With r2SCAN+DMFT at 600 K with a fixed double counting, paramagnetic, we obtain for the copper titanium selenide CuTiSe<sub>2</sub> (Cm) (double counting: fixed, bands: r2scan, kelvin: 600) a PM-state E<sub>gap</sub> (DMFT) of 0.0 eV, a largest long-lived local moment along one axis in paramagnetic DMFT of 0.48 μB and a maximum instantaneous local moment along a single axis (DMFT) of 1.57 μB. Calculations on AlV(BO<sub>3</sub>)<sub>2</sub> (R-3) (u: 8.2, double counting: following, bands: r2scan, kelvin: 600) with r2SCAN+DMFT at 600 K with U = 8.2 eV, paramagnetic yield a PM-state E<sub>gap</sub> (DMFT) of 2.2 eV, a largest long-lived local moment along one axis in paramagnetic DMFT of 1.99 μB and a maximum instantaneous local moment along a single axis (DMFT) of 2.14 μB. With r2SCAN+DMFT at 600 K with a fixed double counting, paramagnetic, we obtain for the cobalt vanadium silicide Co<sub>2</sub>VSi (P6<sub>3</sub>/mmc) (double counting: fixed, bands: r2scan, kelvin: 600) a PM-state E<sub>gap</sub> (DMFT) of 0.0 eV, a m*/m<sub>DFT</sub> from DMFT of 1.29, a Sommerfeld constant per formula unit calculated within DMFT of 9.2 mJ/(mol K²), a largest long-lived local moment along one axis in paramagnetic DMFT of 0.13 μB and a maximum instantaneous local moment along a single axis (DMFT) of 1.84 μB. Calculations on TiMnGe (P-62m) (double counting: fixed, kelvin: 600) with PBEsol+DMFT at 600 K with a fixed double counting, paramagnetic yield a PM-state E<sub>gap</sub> (DMFT) of 0.0 eV, a long-time μ<sub>loc</sub> (DMFT) of 2.10 μB and a DMFT local moment μ<sub>loc</sub> (instantaneous) of 2.77 μB. With PBEsol+DMFT at 600 K with a fixed double counting, paramagnetic, we obtain for intermetallic ZrFeBi (F-43m) (double counting: fixed, bands: pbesol, kelvin: 600) a PM-state E<sub>gap</sub> (DMFT) of 0.0 eV, a m*/m<sub>DFT</sub> from DMFT of 2.43, a Sommerfeld constant per formula unit calculated within DMFT of 33.5 mJ/(mol K²), a largest long-lived local moment along one axis in paramagnetic DMFT of 1.06 μB and a maximum instantaneous local moment along a single axis (DMFT) of 1.89 μB. With r2SCAN+DMFT at 300 K with a fixed double counting, paramagnetic, we obtain for the magnesium scandium titanium sulfide Mg<sub>7</sub>Sc<sub>5</sub>Ti<sub>6</sub>S<sub>24</sub> (P-3m1) (double counting: fixed, bands: r2scan, kelvin: 300) a PM-state E<sub>gap</sub> (DMFT) of 0.0 eV, a largest long-lived local moment along one axis in paramagnetic DMFT of 0.42 μB and a maximum instantaneous local moment along a single axis (DMFT) of 1.47 μB. Calculations on the zinc chromium nitride Zn<sub>5</sub>Cr<sub>2</sub>N<sub>7</sub> (Cc) (double counting: fixed, bands: pbesol, kelvin: 600) with PBEsol+DMFT at 600 K with a fixed double counting, paramagnetic yield a PM-state E<sub>gap</sub> (DMFT) of 0.0 eV, a m*/m<sub>DFT</sub> from DMFT of 1.40, a Sommerfeld constant per formula unit calculated within DMFT of 34.2 mJ/(mol K²), a largest long-lived local moment along one axis in paramagnetic DMFT of 0.60 μB and a maximum instantaneous local moment along a single axis (DMFT) of 1.84 μB. With r2SCAN+DMFT at 600 K with J = 0.95 eV and a fixed double counting, paramagnetic, we obtain for intermetallic Zr<sub>2</sub>Ta<sub>2</sub>Mn<sub>3</sub> (P6/mmm) (j: 0.95, double counting: fixed, kelvin: 600) a PM-state E<sub>gap</sub> (DMFT) of 0.0 eV, a largest long-lived local moment along one axis in paramagnetic DMFT of 1.87 μB and a maximum instantaneous local moment along a single axis (DMFT) of 2.80 μB.